DFT results

r2SCAN meta-GGA run on ScZrNiRu (Pmmm) finished: mean Bader charge (Sc) = 1.52 e, mean Bader charge (Zr) = 1.45 e, mean Bader charge (Ni) = -1.25 e, mean Bader charge (Ru) = -1.72 e
r2SCAN meta-GGA run on BaBi2Nb2O9 (Cmc21) finished: mean Bader charge (Ba) = 1.58 e, mean Bader charge (Bi) = 1.97 e, mean Bader charge (Nb) = 2.84 e, mean Bader charge (O) = -1.25 e
r2SCAN meta-GGA run on Pd2AsTe (P-6m2) finished: mean Bader charge (Pd) = -0.09 e, mean Bader charge (As) = 0.07 e, mean Bader charge (Te) = 0.12 e
r2SCAN meta-GGA run on Cu4Pd3Sc2 (C2/m) finished: mean Bader charge (Sc) = 1.60 e, mean Bader charge (Pd) = -0.77 e, mean Bader charge (Cu) = -0.22 e
r2SCAN meta-GGA run on IrRhMn2Ti2Si2 (P-4m2) finished: mean Bader charge (Ti) = 1.42 e, mean Bader charge (Mn) = -0.06 e, mean Bader charge (Rh) = -1.29 e, mean Bader charge (Ir) = -1.80 e, mean Bader charge (Si) = 0.19 e
r2SCAN meta-GGA run on Al6Hf6N (Fd-3m) finished: mean Bader charge (Hf) = 0.99 e, mean Bader charge (Al) = -0.67 e, mean Bader charge (N) = -1.94 e
r2SCAN meta-GGA run on MnAgSe2 (P-3m1) finished: mean Bader charge (Ag) = 0.42 e, mean Bader charge (Mn) = 1.18 e, mean Bader charge (Se) = -0.80 e
r2SCAN+rVV10 run on In2CaTlBr5 (Cmc21) finished: mean Bader charge (Tl) = 0.66 e, mean Bader charge (Ca) = 1.55 e, mean Bader charge (In) = 0.72 e, mean Bader charge (Br) = -0.73 e
r2SCAN+rVV10 run on IrEr7I12 (R-3) finished: mean Bader charge (Er) = 1.68 e, mean Bader charge (Ir) = -3.35 e, mean Bader charge (I) = -0.70 e
r2SCAN meta-GGA run on LaRhGe (P21/c) finished: mean Bader charge (La) = 1.44 e, mean Bader charge (Rh) = -1.02 e, mean Bader charge (Ge) = -0.42 e
r2SCAN+rVV10 run on HgRb2Br (Cmcm) finished: mean Bader charge (Rb) = 0.76 e, mean Bader charge (Hg) = -0.66 e, mean Bader charge (Br) = -0.86 e
r2SCAN meta-GGA run on Mn5Ta4Hf (P4/mmm) finished: mean Bader charge (Hf) = 1.16 e, mean Bader charge (Ta) = 0.72 e, mean Bader charge (Mn) = -0.81 e
r2SCAN meta-GGA run on InCoY2 (P4/mmm) finished: mean Bader charge (Y) = 1.45 e, mean Bader charge (Co) = -1.59 e, mean Bader charge (In) = -1.31 e
r2SCAN+U+rVV10 run on CuCaCl4 (P21/c) finished: mean Bader charge (Ca) = 1.61 e, mean Bader charge (Cu) = 1.04 e, mean Bader charge (Cl) = -0.66 e
r2SCAN meta-GGA run on Sn2Sc2Y2N (I4/mmm) finished: mean Bader charge (Y) = 1.64 e, mean Bader charge (Sc) = 1.53 e, mean Bader charge (Sn) = -2.18 e, mean Bader charge (N) = -1.98 e
r2SCAN meta-GGA run on In4Cu2La (Pnma) finished: mean Bader charge (La) = 1.36 e, mean Bader charge (Cu) = -0.50 e, mean Bader charge (In) = -0.09 e
r2SCAN meta-GGA run on PbTa4O11 (R32) finished: mean Bader charge (Pb) = 1.53 e, mean Bader charge (Ta) = 3.06 e, mean Bader charge (O) = -1.25 e
r2SCAN meta-GGA run on PtNiY2 (Pmn21) finished: mean Bader charge (Y) = 1.63 e, mean Bader charge (Ni) = -1.21 e, mean Bader charge (Pt) = -2.04 e
r2SCAN+U run on W3CaO9 (P21/m) finished: mean Bader charge (Ca) = 1.66 e, mean Bader charge (W) = 3.01 e, mean Bader charge (O) = -1.19 e
r2SCAN meta-GGA run on Zr2TiNi4P4 (Pm) finished: mean Bader charge (Zr) = 1.64 e, mean Bader charge (Ti) = 1.49 e, mean Bader charge (Ni) = -0.12 e, mean Bader charge (P) = -1.08 e
r2SCAN+rVV10 run on In2CuTe4 (C2/m) finished: mean Bader charge (Cu) = 0.30 e, mean Bader charge (In) = 0.78 e, mean Bader charge (Te) = -0.46 e
r2SCAN meta-GGA run on Ca2PdSn (Amm2) finished: mean Bader charge (Ca) = 1.36 e, mean Bader charge (Pd) = -1.50 e, mean Bader charge (Sn) = -1.22 e
r2SCAN meta-GGA run on Co (P4132) finished: mean Bader charge (Co) = 0.00 e
r2SCAN+rVV10 run on ordered W0.75Mo0.25Se2 (P-6m2) finished: mean Bader charge (W) = 1.17 e, mean Bader charge (Mo) = 1.06 e, mean Bader charge (Se) = -0.57 e
r2SCAN meta-GGA run on Sc8As3NS3 (R-3m) finished: mean Bader charge (Sc) = 1.60 e, mean Bader charge (As) = -1.89 e, mean Bader charge (N) = -2.06 e, mean Bader charge (S) = -1.68 e
r2SCAN+rVV10 run on C15H11CuN11 (P-1) finished: mean Bader charge (Cu) = 1.14 e, mean Bader charge (C) = 0.36 e, mean Bader charge (N) = -0.69 e, mean Bader charge (H) = 0.10 e
r2SCAN+rVV10 run on PtCs6Cl2 (Pnnm) finished: mean Bader charge (Cs) = 0.54 e, mean Bader charge (Pt) = -1.45 e, mean Bader charge (Cl) = -0.90 e
r2SCAN meta-GGA run on Ti6CN (P-31c) finished: mean Bader charge (Ti) = 0.76 e, mean Bader charge (C) = -2.47 e, mean Bader charge (N) = -2.08 e
r2SCAN meta-GGA run on AuZr2Mg (P4mm) finished: mean Bader charge (Mg) = 1.21 e, mean Bader charge (Au) = -1.81 e
r2SCAN meta-GGA run on Pt2Ni8Ge (C2/m) finished: mean Bader charge (Ni) = 0.11 e, mean Bader charge (Pt) = -0.54 e, mean Bader charge (Ge) = 0.18 e
r2SCAN+U run on SrNi3C4O12 (R32) finished: mean Bader charge (Sr) = 1.68 e, mean Bader charge (Ni) = 1.44 e, mean Bader charge (C) = 2.38 e, mean Bader charge (O) = -1.29 e
r2SCAN meta-GGA run on KAg2Se2O6 (P-1) finished: mean Bader charge (K) = 0.87 e, mean Bader charge (Ag) = 0.85 e, mean Bader charge (Se) = 2.01 e, mean Bader charge (O) = -1.10 e